Simulation summary

[r2SCAN] Ti₂TaAl [Cmcm, #63]: volume = 16.7 Å³/atom
[r2SCAN] RbAg₂F₃ [Pmmn, #59]: volume = 17.2 Å³/atom
[r2SCAN] Ag₂NiTi₂S₆ [P3̄1m, #162]: volume = 18.4 Å³/atom
[r2SCAN] Ba3WO6 [P1]: volume = 16.3 Å³/atom